First-principles data

tetragonal AlCo2Ni (space group I-4m2) | DFT-LDA | formation energy: -0.30 eV atom⁻¹
hexagonal In3RhSn2Sr3 (space group P-62m) | HSE06 hybrid DFT (remark: doubtful: it includes the strain energy of another functional's geometry) | formation energy: -0.57 eV atom⁻¹
monoclinic AsMnSe (space group P2_1/c) | r2SCAN meta-GGA (remark: doubtful: it includes the strain energy of another functional's geometry) | formation energy: -0.23 eV atom⁻¹
triclinic FMnS5 (space group P1), ultrathin sheet, thickness 1 layer | HSE06 hybrid DFT (remark: doubtful: it includes the strain energy of another functional's geometry) | formation energy: -0.43 eV atom⁻¹